Computed values

- GaS(0001)/InSe(0001) [P6$_3$/mmc] junction: r2SCAN+rVV10 with HSE06 band edges valence band offset ΔE$_v$ (positive if lower in the substrate) -0.370 eV, conduction band offset ΔE$_c$ (positive if lower in the substrate) 0.786 eV